CaCu2Se2 (calcium copper selenide) [#164]
functional: HSEsol
calculated smallest direct gap: 1.861 eV
hole mass (harmonic mean over directions): 0.313 m_e

Ba6SSe3Te2 [#12]
functional: PBE0+SOC
calculated smallest direct gap: 3.065 eV

Mg6SSe2Te3 [#6]
functional: r2SCAN+D3(BJ)-ATM
calculated smallest direct gap: 2.584 eV

LiNaTeO4 [#82]
functional: evGW0@r2SCAN
calculated smallest direct gap: 7.073 eV

Cd3HgZn2Te6 [Cm], +3% biaxial strain in the (100) plane
functional: r2SCAN+SOC
calculated smallest direct gap: 0.541 eV

Zn2Cu4SiGeS8 [#6]
functional: r²SCAN
calculated smallest direct gap: 1.180 eV

Ga4CdP4Se [#160]
functional: r²SCAN
calculated smallest direct gap: 1.681 eV

Hg4ZnMgSe4Te2 [#8]
functional: HSE06
calculated smallest direct gap: 0.712 eV

K2InBr5 (potassium indium bromide) [#5]
functional: HSE06
calculated smallest direct gap: 4.057 eV

Mg3Zn4Se7 [R3]
functional: r²SCAN
calculated smallest direct gap: 2.445 eV

CdSb2 (cadmium antimonide) [#96]
functional: HSE12+SOC
calculated smallest direct gap: 1.324 eV
hole mass (harmonic mean over directions): 0.331 m_e

antimony phosphate [#63]
functional: B1WC
calculated smallest direct gap: 5.114 eV

geikielite (magnesium titanate)
functional: HISS
calculated smallest direct gap: 6.136 eV
lab value: band gap = 3.7 eV (geikielite)

InAl3Sb4 (indium aluminum antimonide) [#160]
functional: HSE06
calculated smallest direct gap: 1.439 eV

Sn2HfS5Se [#8], -4.5% strain along [001], no Poisson relaxation
functional: HSE06+D3(BJ)
calculated smallest direct gap: 1.770 eV

Ca3Ga2Sb4 [C2/c]
functional: HSE06
calculated smallest direct gap: 0.403 eV
hole mass (harmonic mean over directions): 0.199 m_e